Calculated properties

[r²SCAN+rVV10] silicon-tellurium-selenium glass (5 at.% Si, 49 at.% Te and 46 at.% Se) (remark: a learned potential made the glass; this method failed its lab check; its conductivities tend to be low): harmonic Allen-Feldman heat conductivity at 300 K = 0.133 W m⁻¹ K⁻¹, thermal diffusivity α at 300 K = 0.112 mm²/s